Crystal & Space group & Case & Functional & Cell volume per atom [Å³ per atom] \\
\hline
Au2Ga2Te3Se & C2 & -3.6% biaxial strain in the (001) plane & SevenNet-l3i5 (machine-learned potential) & 29 \\